Simulation summary

reaction [Ga(H₂O)₆]³⁺ + C₅H₅N ⇌ [Ga(C₅H₅N)(H₂O)₅]³⁺ + H₂O in aqueous solution, ligand, in any protonation state: pyridine
functional: ωB97M-V/SMD//B3LYP-D4 with 12 explicit outer waters plus a DLPNO-CCSD(T) correction found without them
remark: the same calculation in ωB97M-V/SMD missed its lab check; the method's mean absolute error on like measurements is 2.3 log units
log10 of the binding constant at 25 °C: 4.1

gas-phase reaction P(nPr)3 → PH(nPr)2 + propene
functional: ωB97M(2)//PBE0-D3(BJ)
remark: not checked against measurements
reaction enthalpy at 298 K: 105.0 kJ/mol